Computed values

compound; symmetry; system; functional; remark; result
BaBiCoO4; P21/c; -; r2SCAN+U; -; atomic volume 15.9 Å³ per atom
Pd/Ir(111) at −1.5% strain; -; -; RPBE with the computational hydrogen electrode; -; ORR overpotential 0.626 V
perovskite-type LaRh3B; -; -; r2SCAN meta-GGA; -; "ρ_calc 9.86 g cm⁻³; E_hull (compound itself excluded from the hull) -39 meV per atom; E_coh 6.02 eV per atom; DOS at EF 0.57 per eV per atom"
Si, doped with 10^17.25 cm⁻³ In, grown at 1200 °C; -; -; r2SCAN; -; log10 of the hole concentration in cm⁻³ 17.11
tetragonal Pd4Sb; I4/m, tetragonal; -; r2SCAN meta-GGA; -; atomic volume 15.9 Å³ per atom
AcTlSi; Imma; (013) surface; r2SCAN meta-GGA; perhaps lowered by a distortion; specific surface energy 0.53 J m⁻²
monoclinic SrAl2S4; P2_1, monoclinic; -; r2SCAN meta-GGA; -; "ρ_calc 2.58 g cm⁻³; E_hull (compound itself excluded from the hull) 37 meV per atom; E_coh 4.64 eV per atom"
NdPO4; C222; -; PBEsol, with faces that a learned potential relaxed and DFT didn't; -; E_form of a 5 nm particle from MLFF-relaxed slabs not re-relaxed in DFT -2.919 eV per atom
Y2O2(SeO3); P21/m; -; r2SCAN+rVV10; -; E_form -2.84 eV per atom
triclinic Na7AuSc6O14; P-1, triclinic; -; r2SCAN meta-GGA; -; total magnetic moment per atom 0.00 μ_B/atom
Ge co-doped with Ga (10^20.45 cm⁻³) and Sn (10^20.7 cm⁻³) and grown at 900 °C; -; -; r2SCAN; in holes, at the solubility limit; log10 doping limit (cm⁻³) 20.95
(1 0 0) monoclinic MgSnI4 surface; C2/m, monoclinic; -; band alignment in G0W0 (on r2SCAN's bands); -; "G0W0 ionization potential of the most stable surface 6.65 eV; electron affinity from one-shot GW 3.28 eV"